Simulation summary

Ba₂NiF₆ (I4/mmm)
functional: LDA
maximum atom-resolved spin moment: 1.668 Bohr magnetons
lab value: ordered moment = 1.9 μB (tetragonal, for Ni, 4.2 K)

vacancy-ordered double perovskite Rb₂SeBr₆, under uniaxial strain of -2.4% in the [111] direction
functional: HSE06
calculated energy band gap: 2.6 eV